Calculations on Gd3O [P6322] with DFT-r2SCAN yield a second-order elastic constant C13 of 32.10 GPa, a second-order elastic constant C33 of 132.1 GPa, a second-order elastic constant C44 of 30.58 GPa, a maximum local spin moment of 7.288 μB, a Poisson's ratio (Voigt–Reuss–Hill average) of 0.282 and a longitudinal acoustic velocity (polycrystalline average) of 3.604 km s⁻¹.